compound  space group  functional  long-wavelength refractive index  high-frequency dielectric constant ε∞  refractive index at 589 nm  long-wavelength birefringence  double refraction for 589 nm light  reciprocal dispersive power
LaRbCs2Br6  P2_1/c, No. 14  r2SCAN+rVV10 shifted to the HSE06 gap  1.67  2.78  1.69  0.009  0.010  37